First-principles data

Compound; Case; Theory; Remark; Result
N2O on O-precovered Ru(0001) (quarter monolayer, hcp hollows, 2×2 periodicity); molecular adsorbate, areal density 0.99 nm⁻²; r²SCAN+rVV10; at best metastable, as a reacted form is lower in r2SCAN+rVV10; "shortest bond length between an N atom of the adsorbate and an Ru atom of the surface 2.04 Å; largest adsorption-induced change in N-N bond length 0.003 Å; largest change in N-O bond length on adsorption -0.001 Å"
β-Ga2O3; N-vacancy pair (N(O)–V(Ga)), charge +3, at a 4-fold site of Ga and a 3-fold site of O, C1 but nearly Cs symmetry, local vibrational mode: the highest of 3; RPBE at r²SCAN's lattice; "its lab check passed, but had no case like this; the defect's name may not fit its relaxed structure"; harmonic vibrational frequency 1004 cm-1